Simulation summary

| Compound | Case | Functional | Remark | Result |
|---|---|---|---|---|
| am-InGaZnO4 | O atom (bonded to 2 In, 1 Ga and 1 Zn; 3.13 Å from the defect) at an O vacancy (charge 0; the missing O was bonded to 3 In and 1 Ga; nearest metals In at 1.7 Å, In at 2.2 Å, Ga at 2.2 Å, In at 2.3 Å and Ga at 3.5 Å) | DFT-r2SCAN | such values missed their lab check; a learned potential made the glass; it may ionize in a larger cell | quadrupole coupling C_Q of ¹⁷O 1.17 MHz; field-gradient asymmetry η 0.71 |
| amorphous In-Ga-Zn oxide (In:Ga:Zn = 3:1:1) | O atom (bonded to 2 In and 2 Zn; 3.57 Å from the defect) at an O vacancy holding one H (charge +1; as H on metal; the missing O was bonded to 1 In and 3 Zn; nearest metals In at 2.0 Å, Zn at 2.1 Å, Zn at 2.2 Å, Zn at 2.7 Å and Zn at 3.2 Å) | HSE06 on r2SCAN geometries | such values missed their lab check; a learned potential made the glass; the sign means little, as η is near 1 | quadrupole coupling C_Q of ¹⁷O -1.49 MHz |
| amorphous 1:4:1 indium-gallium-zinc oxide | O atom (bonded to 1 In, 2 Ga and 1 Zn at 1.90 to 2.32 Å), non-defective cell, melt-quench realization 1 | r2SCAN with semicore states | such values missed their lab check; a learned potential made the glass | quadrupole coupling C_Q of ¹⁷O 4.06 MHz |
| amorphous 1:1:2 indium-gallium-zinc oxide | O atom (bonded to 4 Zn; 3.33 Å from the defect) at an O vacancy holding one H (charge -1; as H on metal; the missing O was bonded to 1 Ga and 2 Zn; nearest metals Zn at 1.6 Å, Zn at 1.9 Å, Ga at 2.0 Å, Zn at 2.9 Å and Ga at 3.3 Å) | DFT-r2SCAN | such values missed their lab check; a learned potential made the glass; it may ionize in a larger cell; metals trap two of the electrons, and in HSE06 such forms are almost never as stable as charge +1 | quadrupole coupling C_Q of ¹⁷O 1.13 MHz; field-gradient asymmetry η 0.35 |
| am-Ga2O3 | O atom (bonded to 3 Ga; 2.70 Å from the defect) at an O vacancy holding one H (charge -1; as H on metal; the missing O was bonded to 3 Ga; nearest metals Ga at 1.3 Å, Ga at 1.6 Å, Ga at 2.6 Å, Ga at 3.5 Å and Ga at 3.5 Å) | HSE06 on r2SCAN geometries | such values missed their lab check; a learned potential made the glass; metals trap two of the electrons, and in HSE06 such forms are almost never as stable as charge +1 | quadrupole coupling C_Q of ¹⁷O 5.25 MHz |
| amorphous 2:1:1 indium-gallium-zinc oxide | O atom (neighbours In at 2.06 Å (which has 5 O), In at 2.10 Å (5 O), In at 2.13 Å (6 O); 2.87 Å from the defect) at an O vacancy holding one H (charge -1; as H on metal; the missing O was bonded to 3 In and 1 Ga; nearest metals In at 1.8 Å, In at 2.4 Å, Ga at 2.6 Å, In at 3.5 Å and In at 3.6 Å) | DFT-r2SCAN | such values missed their lab check; a learned potential made the glass; it may ionize in a larger cell; metals trap two of the electrons, and in HSE06 such forms are almost never as stable as charge +1; includes a lasting rearrangement of the glass | quadrupole coupling C_Q of ¹⁷O 4.73 MHz; field-gradient asymmetry η 0.52 |
| amorphous 10:1:1 indium-gallium-zinc oxide | O atom (bonded to 3 In and 1 Ga; 3.26 Å from the defect) at interstitial H (charge +1; as a hydroxyl; nearest metals In at 2.7 Å, In at 2.7 Å, In at 2.8 Å, In at 2.8 Å and In at 2.9 Å) | DFT-r2SCAN | such values missed their lab check; a learned potential made the glass; the sign means little, as η is near 1 | quadrupole coupling C_Q of ¹⁷O 2.15 MHz; field-gradient asymmetry η 0.96 |
| amorphous In-Ga-Zn oxide (In:Ga:Zn = 1:3:6) | O atom (bonded to 1 Ga and 3 Zn; 3.05 Å from the defect) at interstitial H (charge -1; as H on metal; nearest metals Ga at 1.6 Å, Zn at 2.0 Å, Zn at 2.1 Å, Zn at 3.2 Å and Zn at 3.3 Å) | LAK on r2SCAN geometries | such values missed their lab check; a learned potential made the glass; usually not the lowest form at this charge | quadrupole coupling C_Q of ¹⁷O 2.44 MHz |
| amorphous In-Ga-Zn oxide (In:Ga:Zn = 5:1:3) | O atom (bonded to 2 In and 1 Zn; 3.32 Å from the defect) at an O vacancy (charge +2; the missing O was bonded to 1 Ga and 2 Zn; nearest metals Zn at 2.4 Å, Ga at 2.5 Å, Zn at 2.7 Å, Zn at 3.0 Å and Zn at 3.4 Å) | DFT-r2SCAN | such values missed their lab check; a learned potential made the glass; includes a lasting rearrangement of the glass | quadrupole coupling C_Q of ¹⁷O 5.53 MHz; field-gradient asymmetry η 0.51 |
| amorphous indium-zinc oxide (1:3 In:Zn) | O atom (bonded to 4 Zn; 2.13 Å from the defect) at an O vacancy (charge 0; the missing O was bonded to 1 In and 3 Zn; nearest metals Zn at 1.7 Å, In at 1.9 Å, Zn at 1.9 Å, Zn at 2.2 Å and Zn at 3.0 Å) | HSE06 on r2SCAN geometries | such values missed their lab check; a learned potential made the glass; it may ionize in a larger cell | quadrupole coupling C_Q of ¹⁷O 3.19 MHz |
| am-In2O3 | O atom (neighbours In at 2.04 Å (which has 5 O), In at 2.14 Å (5 O), In at 2.18 Å (5 O), In at 2.19 Å (6 O); 3.24 Å from the defect) at an O vacancy holding one H (charge +1; as H on metal; the missing O was bonded to 3 In; nearest metals In at 2.0 Å, In at 2.2 Å, In at 2.5 Å, In at 3.2 Å and In at 3.7 Å) | LAK on r2SCAN geometries | such values missed their lab check; a learned potential made the glass; the sign means little, as η is near 1 | quadrupole coupling C_Q of ¹⁷O 1.61 MHz; field-gradient asymmetry η 0.95 |
| amorphous 1:3:2 indium-gallium-zinc oxide | O atom (bonded to 1 In, 2 Ga and 1 Zn at 1.89 to 2.28 Å), non-defective cell, melt-quench realization 4 | r2SCAN with semicore states | such values missed their lab check; a learned potential made the glass | quadrupole coupling C_Q of ¹⁷O -3.01 MHz |
| amorphous 1:1:4 indium-gallium-zinc oxide | O atom (bonded to 1 In, 1 Ga and 2 Zn at 1.93 to 2.22 Å), non-defective cell, melt-quench realization 3 | DFT-r2SCAN | such values missed their lab check; a learned potential made the glass | quadrupole coupling C_Q of ¹⁷O -3.14 MHz; field-gradient asymmetry η 0.33 |
| amorphous 2:2:1 indium-gallium-zinc oxide | O atom (of a hydroxyl; neighbours Ga at 1.91 Å (which has 5 O), Zn at 2.08 Å (5 O); H at 0.971 Å; 0.97 Å from the defect) at interstitial H (charge +1; as a hydroxyl; nearest metals Ga at 2.4 Å, Zn at 2.5 Å, Ga at 2.5 Å, Ga at 2.8 Å and In at 2.9 Å) | LAK on r2SCAN geometries | such values missed their lab check; a learned potential made the glass; includes a lasting rearrangement of the glass | quadrupole coupling C_Q of ¹⁷O -6.20 MHz; field-gradient asymmetry η 0.67 |
| amorphous In-Ga-Zn oxide (In:Ga:Zn = 3:1:2) | O atom (bonded to 2 In and 1 Ga; 3.57 Å from the defect) at an O vacancy holding one H (charge +1; as H on metal; the missing O was bonded to 4 In; nearest metals In at 2.0 Å, In at 2.3 Å, In at 2.4 Å, In at 2.4 Å and In at 3.4 Å) | DFT-r2SCAN | such values missed their lab check; a learned potential made the glass; the structure isn't a minimum in HSE06; includes a lasting rearrangement of the glass | quadrupole coupling C_Q of ¹⁷O 4.96 MHz; field-gradient asymmetry η 0.62 |
| amorphous 2:1:3 indium-gallium-zinc oxide | O atom (bonded to 1 In and 3 Zn at 1.91 to 2.34 Å), non-defective cell, melt-quench realization 1 | r2SCAN with semicore states | such values missed their lab check; a learned potential made the glass | quadrupole coupling C_Q of ¹⁷O -2.40 MHz |
| amorphous 4:2:3 indium-gallium-zinc oxide | O atom (bonded to 3 In and 1 Zn; 3.03 Å from the defect) at an O vacancy holding one H (charge +1; as H on metal; the missing O was bonded to 1 In, 1 Ga and 2 Zn; nearest metals Zn at 1.9 Å, Zn at 2.0 Å, Ga at 2.9 Å, Ga at 3.0 Å and In at 3.7 Å) | HSE06 on r2SCAN geometries | such values missed their lab check; a learned potential made the glass; includes a lasting rearrangement of the glass | quadrupole coupling C_Q of ¹⁷O 2.78 MHz |
| amorphous 2:1:2 indium-gallium-zinc oxide | O atom (bonded to 1 In, 1 Ga and 1 Zn; 3.60 Å from the defect) at an O vacancy holding one H (charge -1; as H on metal; the missing O was bonded to 1 In, 1 Ga and 2 Zn; nearest metals Ga at 1.5 Å, In at 1.9 Å, Zn at 2.2 Å, In at 3.0 Å and In at 3.6 Å) | HSE06 on r2SCAN geometries | such values missed their lab check; a learned potential made the glass; metals trap two of the electrons, and in HSE06 such forms are almost never as stable as charge +1 | quadrupole coupling C_Q of ¹⁷O 4.99 MHz |
| amorphous 1:2:1 indium-gallium-zinc oxide | O atom (bonded to 2 Ga and 1 Zn at 1.84 to 2.05 Å), non-defective cell, melt-quench realization 4 | HSE06 on r2SCAN geometries | such values missed their lab check; a learned potential made the glass | quadrupole coupling C_Q of ¹⁷O 5.30 MHz |
| amorphous In-Ga-Zn oxide (In:Ga:Zn = 4:1:1) | O atom (bonded to 2 In and 2 Ga at 1.86 to 2.33 Å), defect-free, quenched sample 1 | r2SCAN with semicore states | such values missed their lab check; a learned potential made the glass | quadrupole coupling C_Q of ¹⁷O -2.34 MHz |
| amorphous indium-gallium oxide (3:1 In:Ga) | O atom (bonded to 2 In and 1 Ga; 3.27 Å from the defect) at interstitial H (charge -1; as a hydroxyl; nearest metals Ga at 2.5 Å, Ga at 2.5 Å, In at 2.5 Å, In at 2.6 Å and In at 2.7 Å) | LAK on r2SCAN geometries | such values missed their lab check; a learned potential made the glass; metals trap two of the electrons, and in HSE06 such forms are almost never as stable as charge +1 | quadrupole coupling C_Q of ¹⁷O 3.69 MHz |
| amorphous In-Ga oxide (In:Ga = 1:2) | O atom (bonded to 3 Ga; 2.69 Å from the defect) at an O vacancy holding one H (charge +1; as H on metal; the missing O was bonded to 2 In and 1 Ga; nearest metals Ga at 1.9 Å, In at 2.2 Å, In at 2.4 Å, Ga at 3.0 Å and Ga at 3.4 Å) | DFT-r2SCAN | such values missed their lab check; a learned potential made the glass | quadrupole coupling C_Q of ¹⁷O 6.34 MHz; field-gradient asymmetry η 0.15 |